First-principles data

DFT-r2SCAN predicts that CsCl-type quicklime has a density of 3.81 g/cm³ and an energy above competing phases of 477 meV/atom. Experimentally, CaO (lime, Fm-3m) has a density of 3.346 g/cm³ (from cell volume).

r2SCAN+rVV10 predicts that In4GeS4 (Pa-3) has a density of 4.84 g/cm³, an energy above competing phases of -9 meV/atom and a cohesive energy of 3.63 eV/atom.

DFT-r2SCAN predicts that Ca2Ru3O8 (C2/m) has a density of 5.11 g/cm³, an energy above competing phases of 35 meV/atom and a cohesive energy of 5.36 eV/atom.

DFT-r2SCAN predicts that Ti₃NbIr₂ (#99) has a density of 10.98 g/cm³, an energy above competing phases of 64 meV/atom, a cohesive energy of 6.46 eV/atom and a states at Fermi level of 0.30 per eV per atom.

DFT-r2SCAN predicts that ZnMn2O4 (I41/amd) has a density of 5.27 g/cm³, an energy above competing phases of -14 meV/atom and a cohesive energy of 4.73 eV/atom. When it is measured, the density is 5.18 g/cm³ (hetaerolite, tetragonal, specific gravity of mineral).

DFT-r2SCAN predicts that Ag₅BiO₄ (#14) has a density of 8.19 g/cm³, an energy above competing phases of -4 meV/atom and a cohesive energy of 3.25 eV/atom.

r2SCAN+rVV10 gives SrSn₃Se₄ (#221) a density of 5.68 g/cm³, a cohesive energy of 3.81 eV/atom and a states at Fermi level of 0.007 per eV per atom.

DFT-r2SCAN gives LaPdGa₆ (#123) a density of 7.26 g/cm³, an energy above competing phases of -19 meV/atom, a cohesive energy of 3.71 eV/atom and a states at Fermi level of 0.29 per eV per atom.

DFT-r2SCAN predicts that GdRuSn (#129) has a density of 9.00 g/cm³, an energy above competing phases of -28 meV/atom, a cohesive energy of 5.11 eV/atom and a states at Fermi level of 0.63 per eV per atom.

r2SCAN+rVV10 predicts that Ho₃GaTe₂ (#12) has a density of 8.27 g/cm³, an energy above competing phases of 15 meV/atom and a states at Fermi level of 0.22 per eV per atom.

r2SCAN+U gives cordylite (NaBaCe₂(CO₃)₄F) a density of 4.50 g/cm³ and an energy above competing phases of -4 meV/atom.

r2SCAN+rVV10 predicts that In₂Ga (#140) has a density of 7.11 g/cm³, a cohesive energy of 2.73 eV/atom and a states at Fermi level of 0.38 per eV per atom.

DFT-r2SCAN gives LuFe2ScO6 (P3) a density of 6.18 g/cm³, an energy above competing phases of 13 meV/atom and a cohesive energy of 6.24 eV/atom.

DFT-r2SCAN gives SrTiN₂ (#129) a density of 4.65 g/cm³ and an energy above competing phases of -129 meV/atom.

DFT-HSE06 gives Ba₃NiO₄ (#148) a density of 6.01 g/cm³ and an energy above competing phases of 13 meV/atom.

DFT-r2SCAN predicts that IrAl₅ (#140) has a density of 5.45 g/cm³, an energy above competing phases of 10 meV/atom, a cohesive energy of 4.67 eV/atom and a states at Fermi level of 0.26 per eV per atom.

DFT-r2SCAN predicts that TiW₃ (#71) has a density of 15.71 g/cm³, an energy above competing phases of 23 meV/atom, a cohesive energy of 7.20 eV/atom and a states at Fermi level of 0.74 per eV per atom.

DFT-r2SCAN predicts that HgGa₄Sb₄Te (#160) has a density of 6.05 g/cm³, an energy above competing phases of 8 meV/atom and a cohesive energy of 2.65 eV/atom.

r2SCAN+rVV10 predicts that ZrSnF6 (P2/c) has a density of 5.01 g/cm³, an energy above competing phases of -3 meV/atom and a cohesive energy of 5.32 eV/atom. Measurements on ZrSnF6 (phase not stated) find a density of 4.21 g/cm³ (298 K).

r2SCAN+rVV10 predicts that NaCl-type gallium(II) telluride has a density of 6.63 g/cm³, an energy above competing phases of 185 meV/atom, a cohesive energy of 3.00 eV/atom and a states at Fermi level of 0.36 per eV per atom. Experiment gives GaTe (monoclinic, C2/m) a density of 5.44 g/cm³.

r2SCAN+rVV10 predicts that GeSeS (#24) has a density of 4.04 g/cm³, an energy above competing phases of 4 meV/atom and a cohesive energy of 3.63 eV/atom. In the lab, GeSeS (β) shows a density of 3.6 g/cm³ (after shock compression).

DFT-r2SCAN gives Zr₃C₂Bi (#194) a density of 8.33 g/cm³, an energy above competing phases of -11 meV/atom, a cohesive energy of 6.62 eV/atom and a states at Fermi level of 0.32 per eV per atom.

DFT-r2SCAN gives Ni₅Si (#65) a density of 8.48 g/cm³, an energy above competing phases of 28 meV/atom and a states at Fermi level of 0.81 per eV per atom.

r2SCAN+rVV10 gives NaMo₃Se₃ (#176) a density of 6.28 g/cm³, an energy above competing phases of -31 meV/atom and a cohesive energy of 4.63 eV/atom.

DFT-r2SCAN gives CaLaGe₂ (#38) a density of 5.21 g/cm³, an energy above competing phases of 44 meV/atom, a cohesive energy of 4.27 eV/atom and a states at Fermi level of 0.65 per eV per atom.

DFT-r2SCAN predicts that beta-TiCu₃ has a density of 7.86 g/cm³, an energy above competing phases of 7 meV/atom, a cohesive energy of 4.19 eV/atom and a states at Fermi level of 0.64 per eV per atom.

DFT-r2SCAN gives Si₂BAs (#122) a density of 3.63 g/cm³, an energy above competing phases of 20 meV/atom and a cohesive energy of 4.69 eV/atom.

DFT-r2SCAN gives Zr₃Cu₂Tl₂ (#65) a density of 9.84 g/cm³, an energy above competing phases of 38 meV/atom, a cohesive energy of 4.31 eV/atom and a states at Fermi level of 0.54 per eV per atom.

DFT-r2SCAN predicts that Y₅Si₄ (#64) has a density of 4.32 g/cm³, an energy above competing phases of 16 meV/atom, a cohesive energy of 5.20 eV/atom and a states at Fermi level of 0.43 per eV per atom. In experiments on Y5Si4 (phase not stated), the density is 4.51 g/cm³ (X-ray).

DFT-r2SCAN predicts that Ru2O5 (C2/c) has a density of 6.33 g/cm³, an energy above competing phases of -4 meV/atom, a cohesive energy of 4.86 eV/atom and a states at Fermi level of 0.05 per eV per atom.

DFT-r2SCAN predicts that yttrium oxytelluride (Y₂O₂Te) (#139) has a density of 5.84 g/cm³, an energy above competing phases of -108 meV/atom and a cohesive energy of 6.49 eV/atom.

r2SCAN+rVV10 predicts that CdZnSn₂As₄ (#82) has a density of 5.61 g/cm³, an energy above competing phases of 6 meV/atom and a cohesive energy of 2.98 eV/atom.